r2SCAN+rVV10 with HSE06 band edges run on rhombohedral LaCuO2(01-12)/tetragonal NaMgAs(001) interface finished: valence offset (film less substrate) = -1.88 eV, conduction offset (film less substrate) = 0.182 eV
r2SCAN+rVV10 with HSE06 band edges run on cubic Rb2PtCl6(110)/cubic GaAs(110) interface finished: valence offset (film less substrate) = -1.60 eV, conduction offset (film less substrate) = 0.110 eV
r2SCAN+rVV10 with HSE06 band edges run on cubic BaSe(100)/cubic RbBr(100) interface finished: valence offset (film less substrate) = 1.86 eV, conduction offset (film less substrate) = -0.833 eV
r2SCAN+rVV10 with HSE06 band edges run on rhombohedral Bi2Te3(0001)/orthorhombic BaZnOS(001) interface finished: valence offset (film less substrate) = -0.306 eV, conduction offset (film less substrate) = -3.42 eV
r2SCAN+rVV10 with HSE06 band edges run on tetragonal HgCdTe2(001) [zincblende (100)]/tetragonal Bi2OS2(001) interface finished: valence offset (film less substrate) = 0.717 eV, conduction offset (film less substrate) = 0.210 eV
r2SCAN+rVV10 with HSE06 band edges run on orthorhombic InOF(100)/tetragonal CuInS2(110) interface finished: valence offset (film less substrate) = -2.65 eV, conduction offset (film less substrate) = -0.698 eV
r2SCAN+rVV10 with HSE06 band edges run on hexagonal SrCuAs(10-12)/cubic ScF3(110) interface finished: valence offset (film less substrate) = 7.39 eV, conduction offset (film less substrate) = -0.874 eV
r2SCAN+rVV10 with HSE06 band edges run on R-3m SrCN2(01-12) on P-43m Cu3VSe4(110) finished: valence offset (film less substrate) = -1.17 eV, conduction offset (film less substrate) = 1.54 eV
r2SCAN+rVV10 with HSE06 band edges run on trigonal Li2ZrF6(10-10)/tetragonal CuGaSe2(101) interface finished: valence offset (film less substrate) = -4.97 eV, conduction offset (film less substrate) = 2.65 eV
r2SCAN+rVV10 with HSE06 band edges run on cubic GaAs(110)/cubic MgAl2O4(110) interface finished: valence offset (film less substrate) = 4.06 eV, conduction offset (film less substrate) = -1.90 eV
r2SCAN+rVV10 with HSE06 band edges run on cubic ScPtSb(110)/cubic Si(110) interface, lattice match 2 finished: valence offset (film less substrate) = 0.450 eV, conduction offset (film less substrate) = 0.111 eV
r2SCAN+rVV10 with HSE06 band edges run on P-3m1 SrMg2N2(10-11) on Pna21 ZnSiN2(010) finished: valence offset (film less substrate) = 1.16 eV, conduction offset (film less substrate) = -0.772 eV
r2SCAN+rVV10 with HSE06 band edges run on cubic GaAs(110)/cubic RbCaF3(110) interface finished: valence offset (film less substrate) = 5.62 eV, conduction offset (film less substrate) = -1.79 eV
r2SCAN+rVV10 with HSE06 band edges run on Fm-3m RbF(100) on F-43m GaAs(110), fit 2 finished: valence offset (film less substrate) = -2.25 eV, conduction offset (film less substrate) = 4.19 eV
r2SCAN+rVV10 with HSE06 band edges run on orthorhombic La2TiO5(100)/tetragonal Ga2AsP(100) [zincblende (110)] interface, lattice match 2 finished: valence offset (film less substrate) = -3.07 eV, conduction offset (film less substrate) = 0.262 eV
r2SCAN+rVV10 with HSE06 band edges run on tetragonal Bi2O2Te(101)/orthorhombic InS(010) interface finished: valence offset (film less substrate) = 1.80 eV, conduction offset (film less substrate) = 0.113 eV
r2SCAN+rVV10 with HSE06 band edges run on rhombohedral BaNiF6(11-20)/tetragonal Cu2CdSiTe4(001) interface finished: valence offset (film less substrate) = -3.42 eV, conduction offset (film less substrate) = -0.575 eV
r2SCAN+rVV10 with HSE06 band edges run on trigonal MgO2H2(0001)/wurtzite-derived Mg2PN3(100) interface finished: valence offset (film less substrate) = -3.04 eV, conduction offset (film less substrate) = -1.64 eV
r2SCAN+rVV10 with HSE06 band edges run on P-4m2 InGaAs2(100) [zincblende (110)] on Fm-3m SrSe(100) finished: valence offset (film less substrate) = 1.10 eV, conduction offset (film less substrate) = -1.28 eV
r2SCAN+rVV10 with HSE06 band edges run on cubic SrTiO3(110)/hexagonal AgCoO2(10-10) interface finished: valence offset (film less substrate) = -1.45 eV, conduction offset (film less substrate) = -0.912 eV
r2SCAN+rVV10 with HSE06 band edges run on R-3m RbYS2(10-14) on F-43m InP(110) finished: valence offset (film less substrate) = -1.00 eV, conduction offset (film less substrate) = 0.835 eV
r2SCAN+rVV10 with HSE06 band edges run on Cmc21 Si2N2O(110) on P63mc AlN(11-20) finished: valence offset (film less substrate) = -0.845 eV, conduction offset (film less substrate) = 0.161 eV
r2SCAN+rVV10 with HSE06 band edges run on I-42d SiO2(100) on Ia-3 Lu2O3(110) finished: valence offset (film less substrate) = -2.27 eV, conduction offset (film less substrate) = -0.163 eV
r2SCAN+rVV10 with HSE06 band edges run on rhombohedral RbSmO2(10-14)/cubic GaAs(111)B interface (remark: 4f levels left out) finished: valence offset (film less substrate) = -2.19 eV, conduction offset (film less substrate) = 1.39 eV
r2SCAN+rVV10 with HSE06 band edges run on tetragonal PrOCl(001)/tetragonal Cu2ZnSnSe4(100) interface (remark: 4f levels left out) finished: valence offset (film less substrate) = -2.19 eV, conduction offset (film less substrate) = 2.94 eV
r2SCAN+rVV10 with HSE06 band edges run on Fm-3m AgBr(100) on P4/nmm NdOBr(001) (remark: 4f levels left out) finished: valence offset (film less substrate) = 2.04 eV, conduction offset (film less substrate) = -1.51 eV
r2SCAN+rVV10 with HSE06 band edges run on 4H SiC(10-10)/TiO2(110) (P42/mnm) interface finished: valence offset (film less substrate) = 2.16 eV, conduction offset (film less substrate) = 1.92 eV
r2SCAN+rVV10 with HSE06 band edges run on chalcopyrite ZnSnSb2(110)/hexagonal SrCuAs(10-10) interface finished: valence offset (film less substrate) = -0.116 eV, conduction offset (film less substrate) = -0.279 eV
r2SCAN+rVV10 with HSE06 band edges run on stannite Cu2CdSnTe4(001)/TiO2(110) (P42/mnm) interface finished: valence offset (film less substrate) = 2.71 eV, conduction offset (film less substrate) = -0.156 eV
r2SCAN+rVV10 with HSE06 band edges run on orthorhombic Ba2ZnAs2(010)/tetragonal FeF2(110) interface finished: valence offset (film less substrate) = 1.09 eV, conduction offset (film less substrate) = -1.50 eV
r2SCAN+rVV10 with HSE06 band edges run on tetragonal CdSiAs2(101)/cuprite Cu2O(110) interface finished: valence offset (film less substrate) = 0.353 eV, conduction offset (film less substrate) = -0.145 eV
r2SCAN+rVV10 with HSE06 band edges run on TiO2(101) (I41/amd)/rhombohedral Al6Ge5(10-11) interface finished: valence offset (film less substrate) = -2.96 eV, conduction offset (film less substrate) = -0.174 eV